Simulation summary

Q: What does DFT (PBEsol) give for tetragonal (P42/nmc) HfO2 with Ag on 6.25% of the cation sites and compensating vacancies on 4.69% of the O sites (stress-free, one quasi-random Hf30Ag2O61 cell) (remark: the same calculation in r2SCAN+rVV10 missed its lab check; the tetragonal cell is distorted, and is tetragonal only on average)?
A: The energy above the polar orthorhombic phase (Pca2_1) is -14.8 meV per formula unit.

Task: estimate the HSE06 on r²SCAN+rVV10 geometries result for HfO2, tetragonal, S.G. P42/nmc, cation sites 3.12% Al and 3.12% P (unstressed, disorder represented by a single Hf30AlPO64 quasirandom cell) (remark: the same calculation in r2SCAN+rVV10 missed its lab check; a more distorted form of the stress-free polar phase is lower; the tetragonal cell is distorted, and is tetragonal only on average).
Answer: energy above the polar orthorhombic phase (Pca2_1) -21.7 meV per formula unit

Q: What does r²SCAN+rVV10 give for ZrO2, tetragonal, S.G. P42/nmc, cation sites 6.25% Mg and 12.5% Nb (unstressed, disorder represented by a single Zr26Nb4Mg2O64 quasirandom cell) (remark: this method missed its lab check)?
A: The energy above the polar orthorhombic phase (Pca2_1) is 21.2 meV per formula unit.

Task: estimate the DFT-LDA result for barium-doped Hf0.25Zr0.75O2, monoclinic P21/c polymorph, 6.25% cation-site substitution, 3.12% of O sites vacant as compensation (unstressed, disorder represented by a single Zr23Hf7Ba2O62 quasirandom cell) (remark: not checked against measurements).
Answer: energy above the polar orthorhombic phase (Pca2_1) -16.1 meV per formula unit

Task: estimate the DFT-LDA result for Hf0.5Zr0.5O2 + 6.25 at.% Tm (cation basis), orthorhombic Pbca, antipolar, with 1.56% of O sites empty to balance the dopant charge (unstressed, disorder represented by a single Hf15Zr15Tm2O63 quasirandom cell) (remark: not checked against measurements).
Answer: energy above the polar orthorhombic phase (Pca2_1) -12.4 meV per formula unit

Task: estimate the r²SCAN+rVV10 result for non-polar orthorhombic (Pbcn) HfO2 with La on 12.5% of the cation sites and compensating vacancies on 3.12% of the O sites, with the dopants filling adjacent cation planes in turn, normal to the polar phase's b axis (supercell of Hf28La4O62, σij = 0 for all components) (remark: not checked against measurements).
Answer: energy above the polar orthorhombic phase (Pca2_1) 59.9 meV per formula unit

Task: estimate the HSE06 on r²SCAN+rVV10 geometries result for antipolar orthorhombic (Pbca) ZrO2 with Mg on 3.12% of the cation sites and Nb on 6.25% of the cation sites (stress-free, one quasi-random Zr29Nb2MgO64 cell) (remark: not checked against measurements).
Answer: energy above the polar orthorhombic phase (Pca2_1) -5.8 meV per formula unit

Q: What does r2SCAN meta-GGA give for t-Hf0.25Zr0.75O2:Gd (P42/nmc) with 12.5% Gd on the cation sublattice and 3.12% charge-compensating V_O on the O sublattice (unstressed, disorder represented by a single Zr21Hf7Gd4O62 quasirandom cell) (remark: the same calculation in r2SCAN+rVV10 missed its lab check; the polar phase is strongly distorted; a more distorted form of the stress-free polar phase is lower)?
A: The energy above the polar orthorhombic phase (Pca2_1) is -46.9 meV per formula unit.

Task: estimate the r2SCAN meta-GGA result for monoclinic P21/c Hf0.5Zr0.5O2 co-doped with Ga (3.12%) and P (3.12%) on the cation sublattice (unstressed, disorder represented by a single Hf15Zr15GaPO64 quasirandom cell) (remark: not checked against measurements).
Answer: energy above the polar orthorhombic phase (Pca2_1) -59.2 meV per formula unit

Task: estimate the DFT (PBEsol) result for t-ZrO2:Pr (P42/nmc) with 12.5% Pr on the cation sublattice and 3.12% charge-compensating V_O on the O sublattice (unstressed, disorder represented by a single Zr28Pr4O62 quasirandom cell) (remark: the same calculation in r2SCAN+rVV10 missed its lab check; the polar phase is strongly distorted).
Answer: energy above the polar orthorhombic phase (Pca2_1) -28.7 meV per formula unit

Q: What does DFT (PBEsol) give for monoclinic P21/c Hf0.5Zr0.5O2 co-doped with La (12.5%) and Mo (6.25%) on the cation sublattice (unstressed, disorder represented by a single Hf13Zr13La4Mo2O64 quasirandom cell) (remark: not checked against measurements; the monoclinic phase is strongly distorted)?
A: The energy above the polar orthorhombic phase (Pca2_1) is -26.3 meV per formula unit.

Task: estimate the HSE06 on r²SCAN+rVV10 geometries result for Ge,Ti co-doped antipolar orthorhombic Pbca Hf0.5Zr0.5O2 with 3.12% Ge and 3.12% Ti on the cation sites (unstressed, disorder represented by a single Hf15Zr15GeTiO64 quasirandom cell) (remark: not checked against measurements).
Answer: energy above the polar orthorhombic phase (Pca2_1) 7.1 meV per formula unit

Task: estimate the DFT-LDA result for ZrO2:V,N (antipolar Pbca, V = 3.12% of cations, N = 1.56% of anions) (unstressed, disorder represented by a single Zr31VO63N quasirandom cell) (remark: not checked against measurements).
Answer: energy above the polar orthorhombic phase (Pca2_1) -10.8 meV per formula unit

Q: What does r²SCAN+rVV10 give for non-polar orthorhombic HfO2 (space group Pbcn) co-doped with 3.12 cat.% Ba and 3.12 cat.% W (unstressed, disorder represented by a single Hf30BaWO64 quasirandom cell) (remark: not checked against measurements)?
A: The energy above the polar orthorhombic phase (Pca2_1) is 30.4 meV per formula unit.

Task: estimate the HSE06 on r²SCAN+rVV10 geometries result for P42/nmc tetragonal ZrO2:(V,N), V on 6.25% of cation sites, N on 3.12% of anion sites (unstressed, disorder represented by a single Zr30V2O62N2 quasirandom cell) (remark: the same calculation in r2SCAN+rVV10 missed its lab check).
Answer: energy above the polar orthorhombic phase (Pca2_1) 10.6 meV per formula unit

Task: estimate the DFT-LDA result for Hf0.75Zr0.25O2 in the tetragonal P42/nmc phase with 3.12% titanium substitution on the cation sublattice (unstressed, disorder represented by a single Hf23Zr8TiO64 quasirandom cell) (remark: the same calculation in r2SCAN+rVV10 missed its lab check).
Answer: energy above the polar orthorhombic phase (Pca2_1) 48.2 meV per formula unit

Task: estimate the DFT (PBEsol) result for lanthanum-doped Hf0.25Zr0.75O2, monoclinic P21/c polymorph, 12.5% cation-site substitution, 3.12% of O sites vacant as compensation (unstressed, disorder represented by a single Zr21Hf7La4O62 quasirandom cell) (remark: not checked against measurements; the polar phase is strongly distorted).
Answer: energy above the polar orthorhombic phase (Pca2_1) -9.0 meV per formula unit

Q: What does DFT-LDA give for HfO2, tetragonal, S.G. P42/nmc, cation sites 3.12% Si and 3.12% Sn (unstressed, disorder represented by a single Hf30SiSnO64 quasirandom cell) (remark: the same calculation in r2SCAN+rVV10 missed its lab check; the tetragonal cell is distorted, and is tetragonal only on average)?
A: The energy above the polar orthorhombic phase (Pca2_1) is 16.1 meV per formula unit.

Q: What does DFT (PBEsol) give for non-polar orthorhombic HfO2 (space group Pbcn) co-doped with 3.12 cat.% Y and 3.12 cat.% P (unstressed, disorder represented by a single Hf30YPO64 quasirandom cell) (remark: not checked against measurements)?
A: The energy above the polar orthorhombic phase (Pca2_1) is 62.4 meV per formula unit.

Task: estimate the r²SCAN+rVV10 result for monoclinic (P21/c) Hf0.5Zr0.5O2 with La on 6.25% of the cation sites, Ce on 3.12% of the cation sites and compensating vacancies on 1.56% of the O sites (stress-free, one quasi-random Zr15Hf14La2CeO63 cell) (remark: not checked against measurements).
Answer: energy above the polar orthorhombic phase (Pca2_1) -8.3 meV per formula unit

Q: What does r2SCAN meta-GGA give for HfO2, tetragonal, S.G. P42/nmc, cation sites 9.38% Y and 9.38% V (unstressed, disorder represented by a single Hf26Y3V3O64 quasirandom cell) (remark: the same calculation in r2SCAN+rVV10 missed its lab check)?
A: The energy above the polar orthorhombic phase (Pca2_1) is -14.5 meV per formula unit.

Task: estimate the DFT-LDA result for Sc,P co-doped antipolar orthorhombic Pbca Hf0.5Zr0.5O2 with 3.12% Sc and 3.12% P on the cation sites (unstressed, disorder represented by a single Hf15Zr15ScPO64 quasirandom cell) (remark: not checked against measurements).
Answer: energy above the polar orthorhombic phase (Pca2_1) -2.2 meV per formula unit

Task: estimate the HSE06 on r²SCAN+rVV10 geometries result for HfO2, tetragonal, S.G. P42/nmc, cation sites 6.25% Ba and 12.5% Nb (unstressed, disorder represented by a single Hf26Nb4Ba2O64 quasirandom cell) (remark: the same calculation in r2SCAN+rVV10 missed its lab check; the tetragonal cell is distorted, and is tetragonal only on average).
Answer: energy above the polar orthorhombic phase (Pca2_1) -10.6 meV per formula unit

Q: What does DFT (PBEsol) give for Hf0.5Zr0.5O2:Sc,F (P21/c monoclinic) with 3.12% cation-site Sc and 1.56% anion-site F (unstressed, disorder represented by a single Zr16Hf15ScO63F quasirandom cell) (remark: not checked against measurements)?
A: The energy above the polar orthorhombic phase (Pca2_1) is -55.2 meV per formula unit.

Task: estimate the r²SCAN+rVV10 result for monoclinic P21/c HfO2 co-doped with Y (6.25%) and P (6.25%) on the cation sublattice (unstressed, disorder represented by a single Hf28Y2P2O64 quasirandom cell) (remark: not checked against measurements).
Answer: energy above the polar orthorhombic phase (Pca2_1) -46.4 meV per formula unit

Q: What does DFT (PBEsol) give for HfO2, tetragonal, S.G. P42/nmc, cation sites 3.12% Sr and 3.12% Mo (unstressed, disorder represented by a single Hf30SrMoO64 quasirandom cell) (remark: the same calculation in r2SCAN+rVV10 missed its lab check; the tetragonal cell is distorted, and is tetragonal only on average)?
A: The energy above the polar orthorhombic phase (Pca2_1) is 37.0 meV per formula unit.

Task: estimate the r2SCAN meta-GGA result for antipolar orthorhombic (Pbca) ZrO2 with N on 1.56% of the anion sites and Cl on 1.56% of the anion sites (supercell of Zr32O62NCl, σij = 0 for all components) (remark: not checked against measurements).
Answer: energy above the polar orthorhombic phase (Pca2_1) -10.6 meV per formula unit

Q: What does r²SCAN+rVV10 give for P42/nmc tetragonal HfO2:(Gd,F), Gd on 6.25% of cation sites, F on 3.12% of anion sites (unstressed, disorder represented by a single Hf30Gd2O62F2 quasirandom cell) (remark: this method missed its lab check)?
A: The energy above the polar orthorhombic phase (Pca2_1) is 68.0 meV per formula unit.

Q: What does r²SCAN+rVV10 give for antipolar orthorhombic (Pbca) Hf0.5Zr0.5O2 with N on 1.56% of the anion sites and F on 1.56% of the anion sites (unstressed, disorder represented by a single Hf16Zr16O62NF quasirandom cell) (remark: not checked against measurements)?
A: The energy above the polar orthorhombic phase (Pca2_1) is -16.3 meV per formula unit.

Q: What does DFT (PBEsol) give for antipolar orthorhombic (Pbca) Hf0.5Zr0.5O2 with Ga on 6.25% of the cation sites and P on 6.25% of the cation sites (stress-free, one quasi-random Hf14Zr14Ga2P2O64 cell) (remark: not checked against measurements)?
A: The energy above the polar orthorhombic phase (Pca2_1) is 28.0 meV per formula unit.

Task: estimate the r2SCAN meta-GGA result for barium-doped Hf0.25Zr0.75O2, monoclinic P21/c polymorph, 3.12% cation-site substitution, 1.56% of O sites vacant as compensation (unstressed, disorder represented by a single Zr24Hf7BaO63 quasirandom cell) (remark: not checked against measurements).
Answer: energy above the polar orthorhombic phase (Pca2_1) -36.7 meV per formula unit

Task: estimate the r2SCAN meta-GGA result for Ba,Ta co-doped antipolar orthorhombic Pbca HfO2 with 3.12% Ba and 6.25% Ta on the cation sites (unstressed, disorder represented by a single Hf29Ta2BaO64 quasirandom cell) (remark: not checked against measurements).
Answer: energy above the polar orthorhombic phase (Pca2_1) -16.0 meV per formula unit